DFT results

At the PET-OMat-S (machine-learned potential) level, CoPtSi2 [P4mm, #99] shows a bulk modulus of 191 GPa. According to PET-OMAD-S (machine-learned potential), AlInN6Sc4 [Pmmm, #47] (superlattice, 1/1 stacking) has a volume of 11 Å³ per atom.